First-principles data

TaNi [P4/nmm] by TM (remark: doubtful: it includes the strain energy of another functional's geometry) => ΔEf -0.23 eV per atom
AuCu2SiS4 [I-42m] by MACE-MPA-0 (machine-learned potential) => ΔEf -0.33 eV per atom